{"formula": "cadmium solute at the Σ7 CSL symmetric tilt boundary (321)[-111] in fcc aluminum", "case": "1 solute atom per 1.19 nm²", "xc": "r2SCAN meta-GGA", "remark": "not checked against measurements", "free surface segregation energy E_seg (bulk Al substitutional reference, as-cleaved solute site, exothermic negative) [eV]": -0.61}